* CaLaIr<sub>4</sub> (F-43m, cubic): DFT-r2SCAN B<sub>0</sub> 184 GPa
* Ti2Ni2Ag (P4/mbm): DFT-r2SCAN B<sub>0</sub> 155 GPa